Simulation summary

formula & case & theory & energy of the highest occupied orbital at an internuclear distance of 0.2 Å [eV] & energy of the highest occupied orbital at an internuclear distance of 0.25 Å [eV] & energy of the highest occupied orbital at an internuclear distance of 0.3 Å [eV] & energy of the highest occupied orbital at an internuclear distance of 0.35 Å [eV] & energy of the highest occupied orbital at an internuclear distance of 0.4 Å [eV] & energy of the highest occupied orbital at an internuclear distance of 0.45 Å [eV] \\
\hline
neutral B atom interacting with a neutral Pt atom in vacuum & energetically most favorable electronic state identified & scalar-relativistic r2SCAN & -4.95 & -4.88 & -4.32 & -4.00 & -3.80 & -3.70 \\